Computed values

We ran DFT (PBE) on W substituting for Mn (site 1 of 3) in Mn₅O₈ (space group C2/m) (1 out of 10) and found that its M_tot per cell is 9 Bohr magnetons and its maximum local spin moment is 3.649 Bohr magnetons.
When AuAg (space group R3̄m) is calculated with DFT (PBE), the near-Fermi-level density of states (DOS, window half-width ≈ 0.2 eV) is 0.279 states/eV per atom and the avg. Fermi velocity vF is 13.39 10⁵ m/s.
We ran AM05 on MgAl (space group Fd3̄m) and found that its ΔHf is 0.06 eV/atom.
We ran r2SCAN meta-GGA on Nb substituting for Ti in TiSi (space group Cmmm) (1 out of 16) and found that its near-Fermi-level density of states (DOS, window half-width ≈ 0.4 eV) is 0.549 states/eV per atom.
When bulk CuCl (F-43m) is measured, the band gap is 3.31 eV. When a (112̄0) slab of beta-CuCl (d_slab = 5.6 Å) is calculated with DFT (PBEsol), the calculated lowest direct band-gap energy E_dir is 2.091 eV.
When the (11-20) surface of WMo2C3 (space group P-6m2) (7.2 Å film) is calculated with r2SCAN+SOC (remark: doubtful: it includes the strain energy of another functional's geometry), the surface formation energy is 3.77 J/m².
Measurements on TeO2 (P41212) find a = 4.81, c = 7.613 Å (paratellurite, tetragonal). When alpha-TeO₂ is calculated with DFT (PBEsol), the unit-cell edge length a is 4.812 angstrom and the c lattice constant is 7.455 angstrom.
When a (100) slab of YTeF (space group P4/nmm) (d_slab = 12.2 Å) is calculated with LAK, the calculated band gap Eg is 1.34 eV.
When a neutral P vacancy in NiPS3 (space group C2/m) (30-atom cell) is calculated with PBE+D3(BJ), the M_tot per cell is 3.002 Bohr magnetons and the maximum local spin moment is 0.942 Bohr magnetons.
We ran rev-vdW-DF2 on a neutral Te vacancy (site 3 of 3) in W₂SeTe₃ (space group P3m1) (24 atoms/cell) and found that its calculated electronic gap between occupied and empty levels is 0.293 eV.
When neutral Ni on the Al site in NiAl₂O₄ (space group Fddd) (28 atoms/cell) is calculated with DFT (PBEsol) (remark: doubtful), the average nearest-neighbor outward relaxation at the defect site is 0.051 angstrom and the maximum atomic displacement in the host lattice is 0.055 angstrom.
When a neutral Hf vacancy in HfMoCN (space group P3m1) (36-atom simulation cell, with respect to the elemental phases) is calculated with DFT (PBE) (remark: doubtful: it includes the strain energy of another functional's geometry), the defect formation enthalpy ΔHf is 2.55 eV.